Simulation summary

Q: What does MACE-MPA-0+D3(BJ) (machine-learned potential) give for a neutral O interstitial in HfGeO4 (space group C2/c) (24-atom cell, from the pure elements)?
A: The defect formation enthalpy ΔH_f is 2.51 eV.

Task: estimate the HSE06 result for the rhombohedral In3Se (11-20) surface (space group R-3m, rhombohedral) (9.8 Å slab).
Answer: WF 3.93 eV

Q: What does PBEsol give for a gallium-for-manganese substitution (Ga_Mn) in hexagonal MnB2 (space group P6/mmm, hexagonal) (1 in every 8 substituted) (remark: not the ground state)?
A: The lattice parameter a is 2.973 angstrom, the c is 2.958 angstrom, the doped-site bond distance d_avg, averaged over the 12 nearest neighbours is 2.284 angstrom and the atomic volume change ΔΩ/Ω_0 is 2.936 %.

Task: estimate the r²SCAN-L result for Bi substituting for Nb in NbReS4 (space group P-1) (1 in 6).
Answer: mean density of states in a window of roughly ±0.4 eV centred on E_F 0.310 states/eV per atom

Q: What does HSE06 give for orthorhombic Al6P5As (space group C222, orthorhombic)?
A: The calculated largest energy gap near the Fermi level is 2.150 eV and the calculated energy gap between occupied and unoccupied states is 2.150 eV.

Task: estimate the HSE06 result for Ga2S2Te (space group I41md).
Answer: V/N 26.1 A^3/atom

Task: estimate the PET-OMat-S (machine-learned potential) result for monoclinic SnIn2Br2I2 (space group C2/m, monoclinic) (remark: without LO-TO splitting).
Answer: highest phonon wavenumber at q = 0 (without LO–TO splitting) 112 cm^-1

Q: What does PBEsol give for orthorhombic Cu6AsPS4Se4 (space group Amm2, orthorhombic)?
A: The formation energy is -0.19 eV/atom.

Task: estimate the r²SCAN+D3(BJ) result for a zinc-for-cadmium substitution (Zn_Cd) (site 4 of 4) in monoclinic Cd2MgS3 (space group Cm, monoclinic) (1 in every 12 substituted).
Answer: calculated largest energy gap near the Fermi level 2.311 eV and calculated energy gap between occupied and unoccupied states 2.311 eV

Q: What does PET-OMAD-S+D3(BJ) (machine-learned potential) give for In2Al3GaTe5Se (space group Cm)?
A: The shear modulus (VRH average) is 16.78 GPa, the Hill-averaged Young's modulus is 42.30 GPa, the highest phonon frequency at q = 0 for the cell used in the calculation is 381.6 cm^-1, the In2Ga4Te5Se–In2Al4Te5Se mixing energy (Cm endmembers as reference) is -7.684 meV atom⁻¹ and the Poisson's ratio ν_H in the Hill approximation is 0.260.

Task: estimate the HSE06+D3 result for a sheet of GaTeSiAs (space group P3m1) (4 layers) (remark: doubtful).
Answer: ionization potential 5.67 eV

Task: estimate the HSEsol result for the rhombohedral GaZnNi2Sc4 (10-10) surface (space group R-3m, rhombohedral) (5.3 Å slab) (remark: doubtful: it includes the strain energy of another functional's geometry).
Answer: surface energy 1.60 J m-2

Q: What does HSE06 give for a neutral phosphorus self-interstitial (P_i) in hexagonal AlCa3Na3P4 (space group P63mc, hexagonal) (supercell of 44 atoms) (remark: doubtful)?
A: The calculated largest energy gap near the Fermi level is 0.722 eV.

Q: What does HISS give for a (001) slab of CuAg4 (film thickness ca. 11 Å, Miller indices {103} in the underlying tetragonal lattice, Pd substitution at the outermost Ag positions)?
A: The mean density of states in a window of roughly ±0.2 eV centred on E_F is 0.189 states/eV per atom.

Q: What does r2SCAN give for a silver-for-copper substitution (Ag_Cu) in A-site-ordered perovskite Cu3Fe4SrO12 (1 in every 6 substituted) (remark: doubtful)?
A: The ΔE_sub is 1.55 eV.

Q: What does PBEsol give for the monoclinic Pt4Co2Fe3 (1 0 0) surface (space group C2/m, monoclinic) (7.9 Å slab)?
A: The WF is 4.57 eV.